When Co3Fe4Ni in Im-3m, no. 229 (uniaxial strain ε = -2% along [111]) is calculated with GGA-PBE, the cell volume per atom is 11.4 Å³ per atom. We ran GGA-PBE on BrFe2P in R-3m, no. 166 (at 6 gigapascals) and found that its cell volume per atom is 14.5 Å³ per atom.